First-principles data

Si at the Σ9 symmetric tilt boundary with GB plane (221) and tilt axis [1-10] in bcc Mo, substituting on the most open Mo site, one solute atom per 0.89 nm² by r²SCAN (remark: this method missed its lab check) => segregation energy from a substitutional site in bulk Mo (negative if bound) 0.07 eV